Task: estimate the r²SCAN+U result for Sr2UPuO6 (P21/c).
Answer: energy of formation -3.48 eV/atom

Q: What does r²SCAN give for Sn2AuCuLa (P4/nmm, tetragonal)?
A: The energy of formation is -0.58 eV/atom.

Task: estimate the r²SCAN result for AgPt9Mg2 (P4/mmm, tetragonal).
Answer: energy of formation -0.42 eV/atom

Task: estimate the r²SCAN result for LiZrPtTl (F-43m).
Answer: energy of formation -0.65 eV/atom

Task: estimate the r²SCAN result for CaRhGe2 (Cmcm).
Answer: energy of formation -0.69 eV/atom

Task: estimate the r²SCAN result for Ga9Pt2Sc3 (Immm, orthorhombic).
Answer: energy of formation -0.65 eV/atom

Q: What does r²SCAN give for Sn2ZnBa8 (C2/m, monoclinic)?
A: The energy of formation is -0.42 eV/atom.

Task: estimate the r²SCAN result for Sc2Mg3Ag3 (R3m).
Answer: energy of formation -0.20 eV/atom